First-principles data

c-indium(III) oxide, Sb_In defect, S6-symmetric In site, charge +2, no free-carrier scattering, 1e20 defects/cm³ | PBEsol (partly with r2SCAN force constants) + T-matrix and Boltzmann transport (remark: the same calculation in r2SCAN missed its lab check on dopants that give free carriers; the defect's scattering is probably a little low) | mean phonon-defect scattering rate (0.5 THz): 0.0072 ns⁻¹ | mean phonon-defect scattering rate (1 THz): 0.11 ns⁻¹ | mean phonon-defect scattering rate (1.5 THz): 0.60 ns⁻¹ | mean phonon-defect scattering rate (2 THz): 2.1 ns⁻¹ | mean phonon-defect scattering rate (3 THz): 23 ns⁻¹ | mean phonon-defect scattering rate (4 THz): 42 ns⁻¹